When the reaction O-H* + Ru(EtCp)2 → O-Ru(EtCp)* + EtCpH (Ru(EtCp)2 = bis(ethylcyclopentadienyl)ruthenium) at a full inhibitor layer of dichlorodimethylsilane (bound by SiMe2Cl2 + H* → SiC2H6Cl* + HCl; 2.8 per nm²) on amorphous SiO₂ with 4.1 OH/nm² (1.45 nm² cell) is calculated with optB88-vdW//r2SCAN+rVV10 (remark: not checked against measurements; one patch of a glass that a learned potential made; the slab has a lower form), the ETS relative to the separated reactants is 1.25 eV, the ΔE‡ (from the adsorbed state) is 2.10 eV, the reaction energy with the products still adsorbed, referenced to the separated reactants is 0.89 eV and the ΔE_rxn (separated reactants → separated products) is 1.83 eV.